r²SCAN+rVV10 predicts that HgAs$_{2}$ in C2/m has an interband ε2 (3 eV) of 13 and an interband ε2 (5 eV) of 12.
r²SCAN+rVV10 gives K$_{3}$IBr$_{6}$ in P2$_{1}$/c a field gradient Vzz (I) of -154 ×10²¹ V/m², a field gradient's asymmetry (I) of 0.08, a quadrupole coupling size (I) of 2567 MHz and a highest NQR line (I) of 769 MHz.
DFT (r2SCAN) gives Mg$_{2}$Ag$_{5}$Zn$_{2}$ in P$\bar{6}$m2 a field gradient Vzz (Zn) of 2.61 ×10²¹ V/m², a field gradient's asymmetry (Zn) of 0.03, a quadrupole coupling size (Zn) of 7.70 MHz and a highest NQR line (Zn) of 2.31 MHz.
DFT (r2SCAN) predicts that Hf$_{4}$NbSn$_{3}$ in I4/mcm has a quadrupole coupling size (Nb) of 40.6 MHz and a highest NQR line (Nb) of 6.77 MHz.